[r2SCAN+U shifted to the HSE06 gap] triclinic Ra2FeHP4O14 in P1: refractive index for 589 nm light polarised at an angle of 38° to the b-axis = 1.69, RI at 589 nm (34° from the c axis) = 1.72, refractive index at 589 nm for light polarized at 46° to a = 1.73
[r2SCAN+rVV10 shifted to the HSE06 gap] C6H12F6N2OSi in P21: RI at 589 nm (4° from the c axis) = 1.51, refractive index at 589 nm for light polarized along b = 1.61, refractive index nearly perpendicular to (100) at a wavelength of 589 nm = 1.67
[r2SCAN+rVV10 shifted to the HSE06 gap] Rb3Pm3PaS8 in R-3m: n⊥c (λ = 589 nm) = 2.17, n (E ∥ c, λ = 589 nm) = 2.02
[r2SCAN shifted to the HSE06 gap] monoclinic PdCuF4 in Pc: RI at 589 nm (20° from the c axis) = 1.77, refractive index at 589 nm for light polarized along b = 1.80, refractive index at 589 nm for light polarized at 23° to a = 1.85
[r2SCAN+rVV10 shifted to the HSE06 gap] rhombohedral CdRb2Cs2P2 in R-3m: n⊥c (λ = 589 nm) = 2.50, n (E ∥ c, λ = 589 nm) = 3.37
[r2SCAN shifted to the HSE06 gap] monoclinic PuBa2CsO6 in P21/c: RI at 589 nm (21° from the c axis) = 2.08, refractive index at 589 nm for light polarized along b = 2.08, refractive index at 589 nm for light polarized at 12° to a = 2.11
[r2SCAN+rVV10 shifted to the HSE06 gap] trigonal PuMg2Rb3Cl9 in P-3m1: n⊥c (λ = 589 nm) = 1.94, n (E ∥ c, λ = 589 nm) = 1.87
[r2SCAN shifted to the HSE06 gap] monoclinic ordered Sr0.5Ca0.5NpO4 in P2/c: RI at 589 nm (16° from the c axis) = 2.23, refractive index at 589 nm for light polarized at 28° to a = 2.28, refractive index at 589 nm for light polarized along b = 2.43